Computed values

compound	space group	method	remark	maximum polar-mode LO frequency ωLO [cm^-1]	experiment
AlSbO3	R-3	r2SCAN and r2SCAN+rVV10	-	823	-
CaSnN2	R-3m	DFT (r2SCAN)	-	621	-
potassium pyrosulphate	C2/c	DFT (r2SCAN)	-	1343	-
YCrO4F	C2/m	DFT (r2SCAN)	-	1080	-
Na5Sm4Si4O16F	I-4	DFT (r2SCAN)	-	1034	-
zinc monoxide	R3m	DFT (r2SCAN)	-	564	ZnO (wurtzite, P63mc): zone-centre LO phonon = 574 cm⁻¹ (A1, bulk sample, Raman spectroscopy)
strontium fluorotitanate	R-3	DFT (r2SCAN)	-	690	-
Ca2YWO6	P21/c	r2SCAN+U and HSE06	-	740	-
dipotassium hexachlorotungstate	C2/m	r2SCAN+U+rVV10 and HSE06	-	344	-
LaV3O9	C2221	DFT (r2SCAN)	-	1039	-
RbDyZnTe3	Cmcm	r2SCAN and r2SCAN+rVV10	-	196	-
epsilon-diiron trioxide	-	r2SCAN+U and HSE06	-	745	-
CuCo4GaS8	F-43m	DFT (r2SCAN)	-	400	-
I-copper tungsten selenide	-	r2SCAN and r2SCAN+rVV10	-	308	-
lanthanum yttriate	C2	DFT (r2SCAN)	-	580	-
SmMg2H7	P41212	DFT (r2SCAN)	-	1372	-
TeO2	P-1	DFT (r2SCAN)	-	756	-
NH4MnAs3S6	R3	r2SCAN and PBEsol+U	-	3395	-
SrGe2O5	C2/c	DFT (r2SCAN)	-	839	-
CoW2Cl10	Cc	r2SCAN+U+rVV10 and HSE06	-	387	-
SrV4O10	Cm	r2SCAN+U and HSE06	-	1043	-
BaIn2F8	C2/m	DFT (r2SCAN)	-	487	-
lithium yttrium tetraphosphate	C2/c	DFT (r2SCAN)	-	1338	-
ZnSc2F8	C2/m	DFT (r2SCAN)	-	705	-
Ca2MgS3	Immm	DFT (r2SCAN)	-	375	-
BiZnF5	C2/c	DFT (r2SCAN)	has imaginary modes	562	-
NaScCl4	Pbcn	r2SCAN and r2SCAN+rVV10	-	387	-
Ca4TiSn3Si4O20	P-1	DFT (r2SCAN)	-	1013	-
GeMoO4	I41md	r2SCAN+U and HSE06	-	769	-
HoCuS2	Pnma	DFT (r2SCAN)	-	370	-
antimony sulfide bromide	Pnma	r2SCAN and r2SCAN+rVV10	-	333	-
ZnPtF6	R-3	DFT (r2SCAN)	-	640	-